DFT results

Within DFT-PBEsol, the (10-10) surface of ScNi2Sb (P63/mmc) (3.6 Å film) is found to have a γ_surf of 2.0 J m⁻².